ScZrMo₄ (space group F-43m) | hybrid DFT (HSE06) | calculated band gap: 0.00 eV
WCoGe (space group P63mc), on the lattice of NbCoGe | HSE12s+SOC | calculated band gap: 0.00 eV
ordered Sr₀.₅Ca₁.₅NF (space group R-3m) | hybrid DFT (HSE06) | calculated band gap: 2.74 eV
C₄N₆ (space group Cmce) | CAM-B3LYP | calculated band gap: 6.38 eV
HfCuNiAl (space group F-43m), lattice fixed to that of HfPdNiAl | DFT (PBEsol) | calculated band gap: 0.00 eV
InAl₂NP₂ (space group I-4m2), shear strain of +1.5% between the [100] and [001] directions | hybrid DFT (HSE06) | calculated band gap: 1.06 eV
TiRh₂Zn (space group Pmmm) | r²SCAN+SOC | calculated band gap: 0.00 eV
ScZrSi₂P₂ (space group P4mm) | r²SCAN+SOC | calculated band gap: 0.00 eV
β-cristobalite SiO₂ (space group I-42d) | B1WC | calculated band gap: 7.62 eV; vs experiment: SiO2 (phase not stated): band gap = 9.0 eV (300 K)
Ga₃AsSb₂ (space group P-3m1), lattice fixed to that of In₃AsSb₂ | DFT (r2SCAN) | calculated band gap: 0.00 eV
BaAu2O2 (space group I41/amd) | DD-RSH-CAM | calculated band gap: 3.32 eV
ordered In₀.₂₅Al₀.₇₅N (space group P3m1) | HSE03 | calculated band gap: 2.35 eV
Al5AsSb4 (space group I-4), at 1 GPa | evGW0@PBEsol | calculated band gap: 1.66 eV
OF₂ (space group I4₁/amd), 2 GPa | DD-r²SCANH | calculated band gap: 11.24 eV
SrMg₂SbBi (space group P3m1) | DFT (r2SCAN) | calculated band gap: 1.26 eV
MoGaN₂ (space group P3m1) | PBEsol+DMFT | calculated band gap: 0.00 eV
ordered Mg₀.₂₅Hg₀.₂₅Zn₀.₅Te (space group P-4m2) | hybrid DFT (HSE06) | calculated band gap: 1.59 eV
Sr₂YAgSe₄ (space group P2/m) | DD-RSH-CAM | calculated band gap: 2.09 eV
Ca₃MgAg₅La₃ (space group Imm2) | HISS | calculated band gap: 0.00 eV
rock-salt InN, shear strain of +2.25% between the [110] and [001] directions | hybrid DFT (HSE06) | calculated band gap: 0.99 eV; vs experiment: unstrained InN (phase not stated): band gap = 0.7 eV (approximate, revised value)
BaSrF4 (space group P4/mmm) | N12-SX | calculated band gap: 8.68 eV
K₂TlVSe₄ (space group I-42m), uniaxially strained by +2% along [001], zero transverse strain | DFT (PBEsol) | calculated band gap: 1.15 eV
AlN (space group F-43m), +0.75% uniaxial strain along [111] | GLLB-SC | calculated band gap: 5.96 eV; vs experiment: unstrained AlN (zincblende, F-43m): band gap = 5.4 eV (0 K)
2H-SiC (space group P63mc), -4.5% uniaxial strain along [0001], other dimensions held | DD-RSH-CAM | calculated band gap: 3.41 eV; vs experiment: unstrained SiC (2H, P63mc): band gap = 3.2 eV